Calculated properties

We ran r2SCAN on NiPd₃Cu₄ (space group Immm) and found that its nickel 3d density of states at the Fermi energy per eV per nickel atom is 1.83, its palladium 4d density of states at the Fermi energy per eV per palladium atom is 0.50 and its copper 3d density of states at the Fermi energy per eV per copper atom is 0.17. When Ca₅VO₆ (space group C2/m) is calculated with r2SCAN+U, the maximum spin moment within an atomic sphere is 2.30 μ_B.